Computed values

[GW (G0W0@PBEsol)] Y3AlN4 [Pm]: theoretical direct gap E_g,dir = 2.479 eV
[HSE06@PBE] YInN2 [P21/m], +1.5% biaxial strain in the (010) plane: theoretical direct gap E_g,dir = 1.445 eV
[GGA-PBEsol] In₃GaAsP₃ [Pmm2, No. 25]: average volume per atom = 24.7 A^3/atom
[GGA-PBEsol] Co2PtNi [C2/m]: average volume per atom = 11.7 A^3/atom